First-principles data

With PBEsol, we obtain for a thin (100)-oriented layer of AuY (~11 Å thick, outermost Au replaced by Co) a net magnetization of 0.13 Bohr magnetons per atom.
With PBEsol, we obtain for Ni₄Sc₅Zn (101) (space group P4/mmm) (film thickness 12.4 Å) (remark: doubtful) a density of electronic states g(E) within roughly 0.2 eV on either side of the Fermi level of 0.782 states/eV per atom.
With PBEsol, we obtain for a thin (100)-oriented layer of FNbO₃Rb₂ (~10 Å thick) an a-axis lattice constant of 3.987 Å, a b of 14.41 Å, a mean nearest-neighbour distance of 2.191 Å and a thickness between the outermost atoms of 8.402 Å.
Calculations on ScBi2SbSe6 (space group Cm) with PET-MAD-S 1.6+D3(BJ) (machine-learned potential) yield an average volume per atom of 27.2 A^3/atom.
With r2SCAN, we obtain for Vac_Cr⁰ in CrRh₇ (space group Fm3̄m) (Rh-rich limit, 32-atom supercell) (remark: doubtful) a ΔEf of 1.27 eV.
With HSE03, we obtain for Va_O⁰ (site 1 of 2) in O₆Ti₂V (space group P4₂/mnm) (36-site supercell) (remark: doubtful) a theoretical largest spacing between adjacent energy levels near the Fermi level of 0.676 eV.
Calculations on Fe₆Ge₄Zr (0001) (space group R3̄m) (film thickness 6.6 Å) with PBEsol (remark: not the ground state) yield a net magnetization of 1.14 Bohr magnetons per atom.
With r2SCAN+SOC, we obtain for Pb_Ta in TaW (space group P4/nmm) (sublattice concentration 1/16) a density of electronic states g(E) within roughly 0.4 eV on either side of the Fermi level of 0.680 states/eV per atom.
With PET-OMAD-S (machine-learned potential), we obtain for NaSr2Pb2B3N6 (space group Fmmm) a bulk modulus of 76 GPa.
Calculations on Vac_Rb⁰ in CsHgRbTe (space group F4̄3m) (32-atom supercell, elemental reference states) with MACE-MPA-0 (machine-learned potential) yield a ΔEf of 1.38 eV.
Calculations on Cs₂I₆Th (0001) (space group P3̄m1) (film thickness 20.5 Å) with r2SCAN+D4 yield an electron affinity of 2.63 eV.
Calculations on SnGe3Si (space group Imm2) with r2SCAN yield a density of electronic states g(E) within roughly 0.4 eV on either side of the Fermi level of 0.034 states/eV per atom.
With r2SCAN, we obtain for Mn_Sb in Ba₂MgO₆Sb (space group Fm3̄m) (sublattice concentration 1/4) a spin polarisation near the Fermi level of -67.58 %, a net spin magnetisation per cell of 1.998 Bohr magnetons and a highest spin magnetic moment among all atomic sites of 2.088 Bohr magnetons.
Calculations on K₂S₂Se₂SrZn₂ (space group Cm) with SevenNet-0+D3(BJ) (machine-learned potential) yield a shear sound speed (polycrystalline) of 1.834 km/s and a Debye temperature ΘD from the average sound velocity of 206.1 K.
With MACE-MPA-0 (machine-learned potential), we obtain for Vac_Si⁰ (site 5 of 5) in CGe₆Si₅Sn₂ (space group P1) (28-atom supercell, elemental reference states) a ΔEf of 0.56 eV.
With PBEsol+SOC, we obtain for a sheet of VCl3 (space group P-31m) (2 layers) a net magnetization of 0.50 Bohr magnetons per atom.